Simulation summary

According to LAK + Landauer transport, Cl at the Σ3 (112)[11̄0] symmetric tilt grain boundary (coherent twin) in bcc W (substituting for W, 8.13 solute atoms per nm²) (remark: the same calculation in r2SCAN missed its lab check on pure metals' clean boundaries; the solute changed the boundary's structure; may not be converged) has a ΔRA relative to the clean boundary of 1.26 fΩ m², a specific resistance (resistance × area) of 2.37 fΩ m², a R̄ of 63.4 % and an areal Landauer conductance of 0.2680 ×10¹⁵ S/m². At the PBEsol + Landauer transport level, Ta at the Σ9 (221)[11̄0] symmetric tilt boundary in face-centred cubic Ir (substituting for Ir, 4.51 solute atoms per nm²) (remark: the same calculation in r2SCAN missed its lab check on pure metals' clean boundaries; may not be converged) shows a ΔRA relative to the clean boundary of 0.277 fΩ m², a specific resistance (resistance × area) of 0.888 fΩ m², a R̄ of 63.7 % and an areal Landauer conductance of 0.7172 ×10¹⁵ S/m². At the LAK + Landauer transport level, N at the Σ11 (332)[1-10] symmetric tilt grain boundary in fcc Cu (interstitial, 3.34 solute atoms per nm²) (remark: the same calculation in r2SCAN missed its lab check on pure metals' clean boundaries; may not be converged) shows a ΔRA relative to the clean boundary of 0.299 fΩ m², a specific resistance (resistance × area) of 0.486 fΩ m², a R̄ of 35.3 % and an areal Landauer conductance of 0.7256 ×10¹⁵ S/m².